Simulation summary

gas-phase abstraction WH2Cp2 + Cl → WHCp2 + HCl by PBE0-D3(BJ)//ωB97X-D3(BJ) (remark: the same calculation in ωB97M-V missed its lab check on transition metals' reaction enthalpies; strong spin-orbit coupling is left out) => enthalpy change from reactants to products at 298 K -126.7 kJ mol⁻¹
gas-phase reaction HfCpCl3 + cyclo[NHSiH2NHSiH2] → Hf(cyclo[NSiH2NHSiH2])Cl3 + CpH, second reactant: a molecular model of a silazane ring of two Si; surface modeled: silicon nitride by ωB97M-V//ωB97X-D3(BJ) (remark: not checked against measurements; a structure keeps a stray imaginary mode) => enthalpy change from reactants to products at 298 K 67.2 kJ mol⁻¹, Gibbs free energy of reaction at 100 °C and 1 bar 62.8 kJ mol⁻¹, Gibbs free energy of reaction at 200 °C and 1 bar 62.4 kJ mol⁻¹, Gibbs free energy of reaction at 300 °C and 1 bar 62.3 kJ mol⁻¹, Gibbs free energy of reaction at 400 °C and 1 bar 62.3 kJ mol⁻¹